First-principles data

formula; symmetry; case; theory; remark; result
MgO; Fm-3m; Zr on Mg's site, charge +1, spin 1/2, about D4h symmetry, nucleus: Mg with 6 O at 2.07 to 2.14 Å, 3.02 Å from the atom with the most spin, mean of 4 alike; r²SCAN on HSE06 geometries; the isotropic part lacks core polarization; "isotropic part of the ²⁵Mg hyperfine tensor 0.57 MHz; b(²⁵Mg) = (A∥ − a)/2 -0.15 MHz"
reaction MoI4(g) + 4 SiH4(g) → MoSi2(s) + 2 SiI2(g) + 8 H2(g), per MoI4 consumed; -; -; ωB97M-V with measured sublimation enthalpies and rev-vdW-DF2's formation energy of the solid; this method missed its lab check; enthalpy of reaction at 298 K -1.77 eV
abstraction Al(C2H5)3(g) + CF3(g) → Al(CH3CH)(C2H5)2(g) + CHF3(g); -; -; ωB97X-D3(BJ); -; "entropy of activation at 298 K and 1 bar (doublet pathway, from separated reactants) -156.8 J/(mol K); ZPE contribution to ΔH‡ relative to the separated reactants on the doublet surface -9.9 kJ/mol"
Si2N2O; Cmc21; O on N's site, net spin 0 μB at charge -1 and 1 μB at charge -2, in a metastable form at charge -2; HSE06; "one charge is never the lowest (negative U); one charge would lose its carrier to a band"; "E(-/2-) - E_VBM 6.65 eV; E_CBM - E(-/2-) -0.05 eV"
H-terminated Si(110) (apart from the reaction site); -; band of the rock of PH2 bonded to Ge (one mode per cell) at the reacting site after the step PH3(g) → PH2* + H* (at two bonded surface atoms (bare Ge and bare Ge)), 1.3 nm² surface cell; PBEsol; "not checked against measurements; the product may have lower forms; rough, from few k-points"; in-plane infrared intensity Ix + Iy per cell 68 km/mol
otherwise hydrogen-terminated AlN(0001) 2×2 surface with nitrogen adatoms; -; reaction C2H5* + H* → C2H6(g) (recombinative desorption) at an adatom and the nearest rest atom (N-C2H5 and Al-H), 1.00 nm² supercell; HSE06-D3(BJ)//r²SCAN+rVV10; "r2SCAN+rVV10 missed its lab check on barriers; a lower path may exist"; "activation energy Ea 4.15 eV; reverse barrier from the adsorbed products 2.64 eV"
Al7BN8; Cm, No. 8; Ag interstitial (Ag_{i}), ordered alloy, chemical potentials referenced to the elemental phases; HSE06; "a lower state may be missing; not checked against measurements"; "defect formation enthalpy with the Fermi energy at midgap 4.85 eV; most stable charge state with the Fermi level at midgap 1 e; formation energy at the VBM for charge state +1 2.33 eV; formation energy at the VBM for charge state 0 5.86 eV; formation energy at the VBM for charge state -1 9.80 eV"
isolated slab with 6 metal-atom layers built from bulk ferroelectric Pca21 HfO2 in the (001) orientation; -; polar axis along c, 1×2 cell, F⁻ adsorption on the positive face and F-for-O substitution on the negative face, 1 of each per 52 Å² cell; one-shot HSE06 on r²SCAN+rVV10 orbitals and geometries; "not checked against measurements; the k-mesh can miss a band edge"; E_vac − E_CBM at the negative polar face 3.06 eV
wurtzite GaN; P63mc; Sn on Ga's site next to a vacancy of N, charge +1, spin 1/2, about C1 symmetry, nucleus: Ga with 3 N at 1.90 to 1.93 Å, 3.24 Å from the atom with the most spin; r²SCAN on HSE06 geometries; -; "nuclear quadrupole coupling constant (NQCC) of gallium-69 56.6 MHz; atomic spin population (Voronoi partitioning) 0.135 electrons"
CH4 on an initially clean, non-crystalline Al2O3 surface; -; intact molecule, surface coverage 0.90 nm^-2; r²SCAN+rVV10; one small patch, and a learned potential made the glass; "closest nonbonded contact between adsorbate C and surface Al 2.70 Å; largest change in C–H bond distance upon adsorption 0.010 Å"
fcc Cu bicrystal with substitutional P at its Σ5 (210)[001] symmetric tilt boundary; -; boundary decorated with one P atom per 0.14 nm², elongated along its normal at 0 K with the cross-section held fixed, bicrystal cell of 30 sites, smallest width 3.6 Å, interboundary distance 12 Å; r2SCAN; "not checked against measurements; usually a few % past an instability"; peak normal stress σ_max in an ab initio tensile test 13.5 GPa
clean In0.5Ga0.5As(110) surface; -; recoil ejection of As from the surface, out-of-plane outward kick to As, surface bonds 2 As-Ga and 1 As-In, 0.18 Å below the highest atom, 1.46 nm² cell, T 0 K; RPBE on r²SCAN geometries; not checked against measurements; energy to remove a neutral As atom to infinity without relaxation 4.75 eV